Computed values

| Compound | Case | Method | Remark | ¹¹⁵In NQCC (C_Q) [MHz] |
|---|---|---|---|---|
| low-density amorphous structure of InGaZnO₄ at 5.53 grams per cubic centimetre | In atom (bonded to 6 O; 3.57 Å from the defect) at an O vacancy holding one H (charge +1; as H on metal; the missing O was bonded to 3 In and 1 Ga; nearest metals Ga at 1.9 Å, In at 2.2 Å, In at 2.4 Å, In at 2.6 Å and Zn at 3.3 Å) | LAK on r²SCAN geometries | such values missed their lab check, which had only other elements; a learned potential made the glass; includes a lasting rearrangement of the glass | -114 |